DFT results

- parallel-plate capacitor of wurtzite-type AlN(0001) with both Pt(111) plates grounded, 8 cation planes thick, fcc Pt strained to fit the film, abrupt single-domain model, with 1/3 H added for each outermost cation at its top interface: r2SCAN+rVV10 (remark: not checked against measurements; an electrode reconstructed) polarisation-induced change in mean electron barrier Δφn (both interfaces, up state minus down state) 0.01 eV, energy of the up-polarized state relative to the down-polarized state 0.59 J/m2, top-electrode bias that makes the up and down polarization states degenerate, to first order -0.22 V